First-principles data

Sc2HfRh3 [Cmmm]; r²SCAN; Hf–Rh nearest-neighbor distance 2.76 Å; Sc–Rh nearest-neighbor distance 2.80 Å
AgGa(IO3)4 [P-1]; r2SCAN+rVV10; I–O nearest-neighbor distance 1.80 Å; Ga–O nearest-neighbor distance 1.93 Å; Ag–O nearest-neighbor distance 2.43 Å
Hg₃GeS₂F₆ [C2/m]; r²SCAN; Ge–F nearest-neighbor distance 1.80 Å; Hg–S nearest-neighbor distance 2.38 Å
PdPtAuTe₄ [Imma]; r2SCAN+rVV10; Au–Te nearest-neighbor distance 2.69 Å; Pd–Te nearest-neighbor distance 2.70 Å; Pt–Te nearest-neighbor distance 2.70 Å